Boltzmann equation in r²SCAN predicts that scheelite-type LuVO4 in I41/a (temperature: 300, grain: 20) has a mean lattice thermal conductivity at 300 K by the Boltzmann equation in r2SCAN of 6.29 W/(m K), a lattice thermal conductivity in its worst direction at 300 K by the Boltzmann equation in r2SCAN of 5.42 W/(m K), a ratio of the best direction's lattice thermal conductivity to the worst's at 300 K by the Boltzmann equation in r2SCAN of 1.24, a mean width of the phonons, as a share of their frequency, at 300 K by the Boltzmann equation in r2SCAN of 1.81 %, a share of the lattice thermal conductivity that is tunnelling between modes at 300 K by the Boltzmann equation in r2SCAN of 5.73 % and a mean lattice thermal conductivity in r2SCAN at 300 K in grains of 20 nm of 2.92 W/(m K). In experiments on LuVO4 (zircon type, I41/amd), the thermal conductivity is 7.96 W/(m K) (along a). Boltzmann equation in r²SCAN+rVV10 gives In2Se3 in Cc (temperature: 300) a mean lattice thermal conductivity at 300 K by the Boltzmann equation in r2SCAN of 2.14 W/(m K), a lattice thermal conductivity in its worst direction at 300 K by the Boltzmann equation in r2SCAN of 1.64 W/(m K), a ratio of the best direction's lattice thermal conductivity to the worst's at 300 K by the Boltzmann equation in r2SCAN of 1.61, a mean width of the phonons, as a share of their frequency, at 300 K by the Boltzmann equation in r2SCAN of 1.57 % and a share of the lattice thermal conductivity that is tunnelling between modes at 300 K by the Boltzmann equation in r2SCAN of 4.09 %. Measurements on In2Se3 (α) find a thermal conductivity of 1.05 W/(m K) (300 K).